DFT results

LAK ΔSCF on r²SCAN geometries run on a-InGaZnO (In:Ga:Zn = 2:1:2), O atom (neighbours Ga at 1.80 Å (which has 4 O), Zn at 1.91 Å (4 O), Zn at 1.94 Å (4 O); 3.54 Å from the defect) at an O vacancy (charge +2; the missing O was bonded to 1 In and 3 Zn; nearest metals Zn at 1.8 Å, Zn at 2.7 Å, In at 3.1 Å, Zn at 3.5 Å and Ga at 3.6 Å) (remark: not checked against measurements; a learned potential made the glass; includes a lasting rearrangement of the glass; without the cell's charged background, about 0.2 eV higher per unit of positive charge) finished: O 1s core-level binding energy shift relative to the O average in the defect-free film = -0.09 eV
PBEsol on HSE06 geometries run on zinc-blende SiGe, vacancy on the Ge sublattice, an ordered alloy, charge -1, spin 1/2, about Cs symmetry, nucleus: Si with 4 Ge at 2.40 to 2.43 Å, 7.52 Å from the atom with the most spin (remark: a lower, rearranged state exists; the state is in doubt; the ground state is unsure; the isotropic part lacks core polarization) finished: ²⁹Si isotropic hf coupling (Axx + Ayy + Azz)/3 = -18.1 MHz, anisotropic ²⁹Si hyperfine constant b (A∥ = a + 2b) = -3.84 MHz
r²SCAN+rVV10 run on Si2H6 adsorbed on hydroxylated α-Al2O3(0001), with 15.3 bridging OH per nm², coverage 0.73 per nm², intact finished: shift in the local vacuum level above the surface upon adsorption = 0.10 eV
DFT-r2SCAN run on a Ru vacancy in a stack of amorphous SiO2 between Ru(0001) electrodes with 1.1 more O per nm², in the electrode's outer plane at interface 1, at a site bonded to 1 O + 9 Ru, 10.5×10¹³ per cm² (remark: one site in one model; not checked against measurements) finished: formation energy at the electrode's Fermi level (against hcp Ru) = 1.09 eV